Calculated properties

formula  functional  result
chemisorbed oxygen on Zr(0001) dosed at 600 K with 3 L of O$_2$  kinetic Monte Carlo on r2SCAN (our DFT code)  surface coverage of O atoms 0.094 ML
C-doped Ru (10-14) GB (interstitial site 1)  LDA (Quantum ESPRESSO, on a learned potential's structure)  mean segregation energy ΔE$_{seg}$ per point defect -1.66 eV; grain boundary energy per unit area 1.07 J/m^2
oxygen adsorbed on Ir(111) strained by -1.3%  PET-MAD (a learned potential)  E$_{ads}$(O) at 1/4 ML -2.71 eV; adsorption energy E$_{ads}$ of the O added between 1/4 and 1/2 ML -2.32 eV; oxygen adsorption energy for the coverage step from 1/2 to 1 ML -0.961 eV; perpendicular stretch frequency ν$_⊥$ of O adatoms at 1/4 ML 503 cm⁻¹
oxygen on a monolayer of Al on Pt on Ru(0001) at -0.5% strain  HSE06 (VASP)  E$_{ads}$(O) at 1/4 ML -4.58 eV; adsorption energy E$_{ads}$ of the O added between 1/4 and 1/2 ML -4.73 eV; oxygen adsorption energy for the coverage step from 1/2 to 1 ML -5.05 eV; adsorbate-induced work function change at 1/4 ML 0.24 eV
oxygen on Rh(111), after 1000 L of O2 at 250 K  the mean of r2SCAN and BEEF-vdW  E$_{ad}$ of the most recently adsorbed O atoms -1.39 eV; average E$_{ads}$ of O -1.69 eV
B_Si at the a-Ti$_{0.50}$Si$_{0.50}$/Si contact (plane 4, site 4, 4 Si neighbours, sample 9)  a tunnelling model on HSE06 + SOC  base-10 logarithm of the contact resistivity in Ω·cm² -8.94
Zr hopping along Si⁰-Si²⁺-O at a Si(001)/SiO2 interface, model B (entry 21: Si-Si 2.35 Å, Si-O-Si 142°) at -1.5% strain  PET-MAD (a learned potential)  reaction energy of the hop 0.736 eV; energy barrier for the hop 2.05 eV
oxygen adsorbed on Ni(111) strained by +6%  the mean of r2SCAN and BEEF-vdW  E$_{ads}$(O) at 1/4 ML -2.62 eV; adsorption energy E$_{ads}$ of the O added between 1/4 and 1/2 ML -1.91 eV; ΔE for exchanging the top two layers in the presence of oxygen 0.00 eV per atom
Σ = 9 (221) CSL boundary in copper containing an interstitial O atom at site 1 and S in place of the tightly packed host atom (cell enlarged 2-fold)  LDA (SIESTA, on a learned potential's structure, single-ζ)  specific resistance 0.8297 fΩ m²
oxygen on Re(0001), after 1000 L of O2 at 350 K  BEEF-vdW (VASP)  E$_{ad}$ of the most recently adsorbed O atoms -2.70 eV; average E$_{ads}$ of O -3.16 eV
Mo Σ11(332) GB + C_i (site 1) + Mo vacancy (loose site)  PET-MAD (a learned potential)  mean segregation energy ΔE$_{seg}$ per point defect -0.974 eV; excess free volume 0.886 Å
Si hopping along C(for Si²⁺)-NH(for O)-Si⁴⁺ at a Si(001)/SiO2 interface, model A (across 19: Si-O-Si 144°) at +2.0% strain  PET-MAD (a learned potential)  formation energy with the atom's chemical potential taken in crystalline Si 1.59 eV; reaction energy of the hop 1.68 eV
Ga-doped a-Ti$_{0.33}$(Si,Ge)0.67/Si$_{0.5}$Ge$_{0.5}$ contact (sample 4, dopant on Ge site 1 in plane 1, next to 1 Ti, 2 Ge and 2 Si)  r2SCAN (VASP, relaxed)  segregation energy E$_{seg}$ from the bulk -0.831 eV; ΔSBH for electrons 0.091 eV; change in volume relative to the undoped structure -0.105 Å^3
Σ17(223) Ir GB with P_Ir at the loose site  PET-MAD (a learned potential)  mean segregation energy ΔE$_{seg}$ per point defect -0.569 eV; grain boundary energy per unit area 0.886 J/m^2; excess free volume 0.745 Å
a Σ5(310) grain boundary in Mo with S in hole 1, in a 3-fold cell  PET-MAD (a learned potential)  mean segregation energy ΔE$_{seg}$ per point defect -2.56 eV; excess free volume 0.410 Å
chemisorbed oxygen on Al(111) dosed at 450 K with 10 L of O$_2$  kinetic Monte Carlo on PET-MAD (a learned potential)  surface coverage of O atoms 0.91 ML
atomic oxygen on the Al monolayer supported on V/Ag(111) at a strain of -4.9%  PET-MAD (a learned potential)  E$_{ads}$(O) at 1/4 ML -5.29 eV; adsorption energy E$_{ads}$ of the O added between 1/4 and 1/2 ML -5.30 eV; oxygen adsorption energy for the coverage step from 1/2 to 1 ML -5.93 eV; perpendicular stretch frequency ν$_⊥$ of O adatoms at 1/4 ML 385 cm⁻¹
Si migration along O-Si⁴⁺-O at the Si(001)/SiO$_2$ interface (model A, around site 19, Si-O-Si angles 144° and 155°)  PET-MAD (a learned potential)  formation energy with the atom's chemical potential taken in crystalline Si 3.09 eV; reaction energy of the hop 0.964 eV
As hopping along Si⁰-Si³⁺-O at a Si(111)/SiO2 interface, model A (entry 13: Si-Si 2.34 Å, Si-O-Si 133°) at -7.0% strain with charge -1  HSE06 (CP2K, on a learned potential's structure, spin orbit: False)  defect formation energy relative to the atom in c-Si and an equally charged host 1.36 eV; reaction energy of the hop 4.72 eV
Ga_Si at the a-Ti$_{0.50}$Si$_{0.50}$/Si contact (plane 3, site 1, 4 Si neighbours, sample 1)  r2SCAN (VASP, relaxed, k points: 4)  segregation energy E$_{seg}$ from the bulk -1.14 eV; ΔSBH for electrons 0.220 eV; change in volume relative to the undoped structure 0.643 Å^3
Cu Σ11(113) GB with C segregated to interstitial site 1 in a 2× supercell  LDA (CP2K, unrelaxed, minimal basis)  specific resistance 0.499 fΩ m²
Σ7 (0001) twist boundary in ruthenium with an atom removed from each of its largest- and smallest-volume sites  r2SCAN (our DFT code, relaxing)  mean segregation energy ΔE$_{seg}$ per point defect -1.11 eV; grain boundary energy per unit area 2.47 J/m^2; excess free volume 0.530 Å; specific resistance 0.7182 fΩ m²
C migration along O-Si⁴⁺-O at the Si(110)/SiO$_2$ interface under +6.0% strain (model A, around site 8, Si-O-Si angles 129° and 153°)  HSE06  reaction energy of the hop -0.850 eV; energy barrier for the hop 1.86 eV
As for Si in plane 5 (site 1, with 4 Si as neighbours) at a contact of amorphous Ti0.50Si0.50 on Si, sample 1  a tunnelling model on r2SCAN (VASP, relaxed)  base-10 logarithm of the contact resistivity in Ω·cm² -9.58